VS (Pnma), -0.5% biaxial strain in the (001) plane by CHGNet 0.3.0 (machine-learned potential) (remark: without LO-TO splitting) → highest phonon wavenumber at q = 0 (without LO–TO splitting) 409 1/cm
cubic TiTaCr₄ (F-43m), ε_biax = +1% in the (110) plane by hybrid DFT (HSE06) → theoretical bandgap 0.0 eV
antiperovskite Na₃OI by DFT (r2SCAN) → average lattice thermal conductivity at 300 K 2.345 W m-1 K-1, orientation-averaged phonon thermal conductivity at 300 K for isotopically pure material 2.345 W m-1 K-1
rhombohedral Sb₂B₃P₄As (R3m), at the lattice parameters of Al₂B₃P₄As by DFT (PBEsol) (remark: without LO-TO splitting) → highest phonon wavenumber at q = 0 (without LO–TO splitting) 849 1/cm